barium ruthenium oxide Ba2Ru2O7 (C2); r²SCAN; volume: 15.4 Å³/atom
KCuMnO3 (C2/c); a study of an altermagnet's splitting in HSE06 (with r2SCAN's k-mesh correction) (remark: from a coarse k-mesh); mean altermagnetic splitting in HSE06: 0.177 eV